First-principles data

optB88-vdW predicts that C10H8BCl2N2 (space group P-1) (remark: doubtful: the gap is so narrow that the bands may be crossed or inverted) has a theoretical E$_{g}$ (direct) of 0.171 eV.

HISS predicts that Sn$_{2}$PtS$_{6}$ (space group C2/m) (at 6 GPa) has a theoretical E$_{g}$ of 1.9 eV.